Computed values

According to r2SCAN+rVV10, C9H10BF3N3P (space group #4) has an n-type DOS effective mass of 4.8 m_e, an effective DOS N_c (T = 300 K) of 2.6e+20 cm⁻³, an energy separation between the two lowest conduction bands of 0.00 eV, an effective mass (holes) of 5.6 m_e, a valence-band density-of-states effective mass of 9.1 m_e and an effective density of states in the valence band at room temperature of 6.9e+20 cm⁻³. According to r2SCAN+U, PuVO3 (space group #2) has an n-type DOS effective mass of 14 m_e, an effective DOS N_c (T = 300 K) of 1.3e+21 cm⁻³, an energy of the next same-spin conduction band above the lowest conduction band of 0.00 eV, an effective mass (holes) of 48 m_e, a valence-band density-of-states effective mass of 16 m_e and an effective density of states in the valence band at room temperature of 1.7e+21 cm⁻³. According to r2SCAN+rVV10, C12H12B2N4 (space group #14) has an n-type DOS effective mass of 5.2 m_e, an effective DOS N_c (T = 300 K) of 3e+20 cm⁻³, an energy separation between the two lowest conduction bands of 0.00 eV, an effective mass (holes) of 15 m_e, a valence-band density-of-states effective mass of 17 m_e and an effective density of states in the valence band at room temperature of 1.7e+21 cm⁻³. According to r2SCAN meta-GGA, Ba3Rh2O9 (space group R-3c) has an n-type DOS effective mass of 15 m_e, an effective DOS N_c (T = 300 K) of 1.4e+21 cm⁻³, an energy of the next same-spin conduction band above the lowest conduction band of 0.00 eV, an effective mass (holes) of 4.4 m_e, a valence-band density-of-states effective mass of 13 m_e and an effective density of states in the valence band at room temperature of 1.2e+21 cm⁻³. At the r2SCAN+U level, PbFe2(P2O7)2 (space group #2) shows an n-type DOS effective mass of 7.5 m_e, an effective DOS N_c (T = 300 K) of 5.1e+20 cm⁻³, an energy of the next same-spin conduction band above the lowest conduction band of 0.08 eV, a separation between the spin-up and spin-down conduction band minima of 0.17 eV, an effective mass (holes) of 4.1 m_e and a valence-band density-of-states effective mass of 3.4 m_e. According to r2SCAN+rVV10, CsScGeCl6 (space group P312) has an n-type DOS effective mass of 29 m_e, an effective DOS N_c (T = 300 K) of 4e+21 cm⁻³, an energy separation between the two lowest conduction bands of 0.00 eV, an effective mass (holes) of 24 m_e, a valence-band density-of-states effective mass of 22 m_e and an effective density of states in the valence band at room temperature of 2.6e+21 cm⁻³. At the r2SCAN meta-GGA level, Cs2LaPu3O12 (space group #12) shows an n-type DOS effective mass of 3.5 m_e, an effective DOS N_c (T = 300 K) of 1.7e+20 cm⁻³, an energy of the next same-spin conduction band above the lowest conduction band of 0.07 eV, a separation between the spin-up and spin-down conduction band minima of 0.37 eV, an effective mass (holes) of 7.6 m_e and a valence-band density-of-states effective mass of 5.4 m_e. At the r2SCAN meta-GGA level, RuIrF6 (space group #148) shows an n-type DOS effective mass of 7.5 m_e, an effective DOS N_c (T = 300 K) of 5.2e+20 cm⁻³, an energy of the next same-spin conduction band above the lowest conduction band of 1.10 eV, a separation between the spin-up and spin-down conduction band minima of 0.94 eV, an effective mass (holes) of 6.1 m_e and a valence-band density-of-states effective mass of 16 m_e. At the r2SCAN meta-GGA level, BaBiF7 (space group Pa-3) shows an n-type DOS effective mass of 0.83 m_e, an effective DOS N_c (T = 300 K) of 1.9e+19 cm⁻³, an energy separation between the two lowest conduction bands of 0.48 eV, a valence-band density-of-states effective mass of 40 m_e, an effective density of states in the valence band at room temperature of 6.3e+21 cm⁻³ and an energy spacing of the two uppermost valence bands of 0.00 eV. According to r2SCAN meta-GGA, CaZn2Ti2O7 (space group #44) has an n-type DOS effective mass of 7.8 m_e, an effective DOS N_c (T = 300 K) of 5.5e+20 cm⁻³, an energy separation between the two lowest conduction bands of 0.44 eV, an effective mass (holes) of 5.3 m_e, a valence-band density-of-states effective mass of 7.8 m_e and an effective density of states in the valence band at room temperature of 5.4e+20 cm⁻³. At the r2SCAN+rVV10 level, LiPbPaS4 (space group #74) shows an n-type DOS effective mass of 8.2 m_e, an effective DOS N_c (T = 300 K) of 5.9e+20 cm⁻³, an energy separation between the two lowest conduction bands of 0.06 eV, an effective mass (holes) of 1.1 m_e, a valence-band density-of-states effective mass of 4.8 m_e and an effective density of states in the valence band at room temperature of 2.6e+20 cm⁻³. According to r2SCAN+U, CrTi5(PO4)6 (space group #1) has an n-type DOS effective mass of 13 m_e, an effective DOS N_c (T = 300 K) of 1.2e+21 cm⁻³, an energy of the next same-spin conduction band above the lowest conduction band of 0.09 eV, a separation between the spin-up and spin-down conduction band minima of 0.98 eV, an effective mass (holes) of 13 m_e and a valence-band density-of-states effective mass of 5.2 m_e. At the r2SCAN meta-GGA level, olivine-type Lu2ZnS4 shows an n-type DOS effective mass of 1.0 m_e, an effective DOS N_c (T = 300 K) of 2.5e+19 cm⁻³, an energy separation between the two lowest conduction bands of 0.00 eV, an effective mass (holes) of 0.74 m_e, a valence-band density-of-states effective mass of 0.82 m_e and an effective density of states in the valence band at room temperature of 1.9e+19 cm⁻³. According to r2SCAN meta-GGA, RbCuH2F8 (space group #12) has an n-type DOS effective mass of 8.4 m_e, an effective DOS N_c (T = 300 K) of 6.1e+20 cm⁻³, an energy separation between the two lowest conduction bands of 0.10 eV, an effective mass (holes) of 7.4 m_e, a valence-band density-of-states effective mass of 11 m_e and an effective density of states in the valence band at room temperature of 8.8e+20 cm⁻³. According to r2SCAN meta-GGA, K3Na2NpO6 (space group C2/m) has an n-type DOS effective mass of 45 m_e, an effective DOS N_c (T = 300 K) of 7.7e+21 cm⁻³, an energy separation between the two lowest conduction bands of 0.87 eV, an effective mass (holes) of 6.3 m_e, a valence-band density-of-states effective mass of 8.3 m_e and an effective density of states in the valence band at room temperature of 6e+20 cm⁻³. According to r2SCAN meta-GGA, SrHfSi3O9 (space group P-6c2) has an n-type DOS effective mass of 0.53 m_e, an effective DOS N_c (T = 300 K) of 9.6e+18 cm⁻³, an energy separation between the two lowest conduction bands of 0.75 eV, an effective mass (holes) of 3.2 m_e, a valence-band density-of-states effective mass of 7.2 m_e and an effective density of states in the valence band at room temperature of 4.9e+20 cm⁻³.